With r²SCAN, we obtain for an O atom (bonded to 2 In and 2 Zn; 2.98 Å from the defect) at an O vacancy (charge 0; the missing O was bonded to 2 In, 1 Ga and 1 Zn; nearest metals Ga at 2.0 Å, Zn at 2.5 Å, In at 2.6 Å, In at 2.9 Å and Zn at 3.3 Å) in amorphous InGaZnO4 of low density (4.75 g/cm³) (remark: such values missed their lab check; a learned potential made the glass; the sign means little, as η is near 1) a ¹⁷O C_Q of -2.55 MHz and an EFG asymmetry parameter η of 0.94.